Compound	Symmetry	Functional	Average interband dielectric loss factor ε″ over the 800–2500 nm band
CuAu	C2/m	r2SCAN	26
GeSbS	C2/m	r²SCAN+rVV10	4.8